diffusive transport of fluorine in the bulk of molybdenum was studied in r²SCAN (remark: this method missed its lab check), where its migration barrier of the interstitial F equals 0.22 eV.